Computed values

## LiAuH$_{2}$ (space group No. 166)
PBEsol results
remark: without LO-TO splitting
highest zone-center phonon frequency: 2000 cm⁻¹

## Ni$_{8}$Cu (space group No. 139)
PBEsol results
remark: without LO-TO splitting
highest zone-center phonon frequency: 276 cm⁻¹

## AgCuIn2S4 (space group I-42m)
PBEsol results
remark: without LO-TO splitting
highest zone-center phonon frequency: 322 cm⁻¹

## Ca$_{4}$ZnO$_{5}$ (space group No. 79)
PBEsol results
remark: without LO-TO splitting
highest zone-center phonon frequency: 440 cm⁻¹

## ordered In$_{0.5}$Ga$_{0.5}$Se (space group No. 44)
SevenNet-l3i5+D3(BJ) (machine-learned potential) results
remark: without LO-TO splitting
highest zone-center phonon frequency: 265 cm⁻¹

## Y$_{3}$AlSe$_{2}$ (space group No. 71)
PBEsol results
remark: without LO-TO splitting
highest zone-center phonon frequency: 301 cm⁻¹

## Nb$_{5}$Sn (space group No. 65)
MACE-MPA-0 (machine-learned potential) results
remark: without LO-TO splitting
highest zone-center phonon frequency: 214 cm⁻¹

## Ga₂SSeTe (space group Cc, monoclinic)
MACE-MPA-0+D3(BJ) (machine-learned potential) results
remark: without LO-TO splitting
highest zone-center phonon frequency: 368 cm⁻¹

## Li$_{2}$BaCd$_{2}$Ge$_{2}$ (space group No. 166)
PET-MAD-S 1.6 (machine-learned potential) results
remark: without LO-TO splitting
highest zone-center phonon frequency: 319 cm⁻¹

## ScAgGa (space group P-62m)
PBEsol results
remark: without LO-TO splitting
highest zone-center phonon frequency: 227 cm⁻¹

## WInO$_{4}$ (space group No. 65)
SevenNet-0 (machine-learned potential) results
remark: doubtful: it relaxed to a cell whose proportions differ from the given one's by over 8%; without LO-TO splitting
highest zone-center phonon frequency: 790 cm⁻¹

## LaYRuPd (space group No. 216)
MACE-MPA-0 (machine-learned potential) results
remark: without LO-TO splitting
highest zone-center phonon frequency: 116 cm⁻¹

## SrRuFeO6 (space group P312)
PBEsol results
remark: doubtful; without LO-TO splitting
highest zone-center phonon frequency: 662 cm⁻¹

## Ga$_{4}$NAs$_{2}$Sb (space group No. 121)
PET-OMat-S+D3(BJ) (machine-learned potential) results
remark: without LO-TO splitting
highest zone-center phonon frequency: 523 cm⁻¹

## Mn$_{3}$Ga$_{2}$Al (space group No. 65)
PBEsol results
remark: without LO-TO splitting
highest zone-center phonon frequency: 338 cm⁻¹

## MgPt5Al2 (space group I4/mmm)
PBEsol results
remark: without LO-TO splitting
highest zone-center phonon frequency: 362 cm⁻¹

## Ga$_{2}$AlPAs$_{2}$ (space group No. 44)
PET-OMat-S (machine-learned potential) results
remark: without LO-TO splitting
highest zone-center phonon frequency: 403 cm⁻¹

## Sc6BiO12 (space group R-3)
MACE-MPA-0 (machine-learned potential) results
remark: without LO-TO splitting
highest zone-center phonon frequency: 642 cm⁻¹

## BaSbSe$_{2}$F (space group No. 14)
rVV10 results
remark: without LO-TO splitting
highest zone-center phonon frequency: 294 cm⁻¹

## Ag$_{3}$Cu (space group No. 166)
MACE-MPA-0 (machine-learned potential) results
remark: without LO-TO splitting
highest zone-center phonon frequency: 210 cm⁻¹

## Mg$_{2}$Y (space group No. 141)
PBEsol results
remark: without LO-TO splitting
highest zone-center phonon frequency: 220 cm⁻¹

## Ba3Au (space group R-3m)
PBEsol results
remark: without LO-TO splitting
highest zone-center phonon frequency: 92 cm⁻¹

## Sc$_{2}$Zn (space group No. 139)
PET-OMat-S (machine-learned potential) results
remark: without LO-TO splitting
highest zone-center phonon frequency: 184 cm⁻¹

## NbFe$_{4}$B$_{2}$ (space group No. 65)
PBEsol results
remark: without LO-TO splitting
highest zone-center phonon frequency: 722 cm⁻¹

## CoNi5 (space group P-6m2)
PET-OMat-S (machine-learned potential) results
remark: without LO-TO splitting
highest zone-center phonon frequency: 294 cm⁻¹

## HfTi$_{2}$Ge$_{2}$ (space group No. 127)
PBEsol results
remark: without LO-TO splitting
highest zone-center phonon frequency: 305 cm⁻¹

## LiBi3O4At2 (space group Amm2)
PBEsol results
remark: without LO-TO splitting
highest zone-center phonon frequency: 492 cm⁻¹

## Ba$_{2}$La$_{4}$As$_{3}$N$_{2}$ (space group No. 139)
PBEsol results
remark: without LO-TO splitting
highest zone-center phonon frequency: 363 cm⁻¹

## Co2AgCu2Al5 (space group Cm)
PET-OMat-S (machine-learned potential) results
remark: without LO-TO splitting
highest zone-center phonon frequency: 371 cm⁻¹

## ZrAu$_{2}$Ga (space group No. 225)
PBEsol results
remark: without LO-TO splitting
highest zone-center phonon frequency: 144 cm⁻¹

## Cs$_{2}$SrZn$_{2}$Se$_{4}$ (space group No. 12)
MACE-MPA-0+D3(BJ) (machine-learned potential) results
remark: without LO-TO splitting
highest zone-center phonon frequency: 213 cm⁻¹

## MgSnFeF6 (space group C2)
PET-OMat-S (machine-learned potential) results
remark: without LO-TO splitting
highest zone-center phonon frequency: 419 cm⁻¹